First-principles data

InGa7Se4S4 in #6, neutral native Ga interstitial, 32-atom cell, from the pure elements; PET-OMat-S (machine-learned potential) (remark: doubtful: it includes the strain energy of another functional's geometry); E_f: 1.25 eV
Ga3Al2BAs6 in #156, neutral interstitial F atom, 48-atom cell, from the pure elements; PBEsol; E_f: -3.08 eV
WMo5C3 in #8, neutral C vacancy (next to 4 Mo and 2 W), 36-atom cell, from the pure elements; r2SCAN+SOC (remark: doubtful: it includes the strain energy of another functional's geometry); E_f: 0.44 eV
LaZn2GaGe in #129, neutral Ga vacancy, 40-atom cell, from the pure elements; r2SCAN; E_f: 1.31 eV
Zr2Co3Si5 in #15, neutral Si-on-Co antisite defect (5-fold site), 40-atom cell, from the pure elements; rMS-RPBEl (remark: doubtful: it includes the strain energy of another functional's geometry); E_f: 3.11 eV
ScTi2InC in #123, neutral C vacancy, 30-atom cell, from the pure elements; PBEsol; E_f: 2.83 eV
Nb3AlC2N2 in #156, neutral N vacancy (next to 3 Al and 1 Nb), 32-atom cell, from the pure elements; PBEsol; E_f: 3.75 eV
Pb6SnSe4Te3 in #8, neutral Pb vacancy (site 1 of 6), 42-atom cell, from the pure elements; r2SCAN+rVV10 (remark: doubtful: it includes the strain energy of another functional's geometry); E_f: 2.25 eV
Be12W in #139, neutral W vacancy, 52-atom cell, Be-rich; revTPSS (remark: doubtful: it includes the strain energy of another functional's geometry); E_f: 1.98 eV
Pd2AuTe6 in #162, neutral Pd-on-Te antisite defect, 27-atom cell, from the pure elements; SOGGA11 (remark: doubtful: it includes the strain energy of another functional's geometry); E_f: 0.76 eV
Zn2SSe in #6, neutral S-on-Se antisite defect (site 3 of 3), 24-atom cell, from the pure elements; r2SCAN; E_f: -0.27 eV
SnGe3 in #156, neutral Sn-on-Ge antisite defect (site 5 of 6), 32-atom cell, Sn-rich; r2SCAN; E_f: 0.20 eV